DFT results

formula, symmetry, case, functional, remark, thermoelectric power at 600 K and a carrier density of 1e+18 cm⁻³ [uV/K], thermoelectric power at 600 K and a carrier density of 1e+19 cm⁻³ [uV/K], thermoelectric power at 600 K and a carrier density of 1e+20 cm⁻³ [uV/K], thermoelectric power at 600 K and a carrier density of 1e+21 cm⁻³ [uV/K]
chopinite Mg3P2O8, "P2_1/c, no. 14", hole-type charge carriers, r2SCAN + spin-orbit coupling, "The holes are so heavy that they may hop rather than move in bands, which the calculation assumes", 834, 636, 437, 236